DFT results

We ran BEEF-vdW on orthorhombic SnMgCs2 (Cmcm) and found that its bulk modulus is 9 GPa.
We ran PET-OMat-S (machine-learned potential) on cubic Pt3Yb (Pm-3m) and found that its bulk modulus is 175 GPa.